Computed values

Rh4Ni5 (100) surface (I4/mmm), 7.7 Å thick film | r2SCAN meta-GGA | surface energy: 2.5 J/m²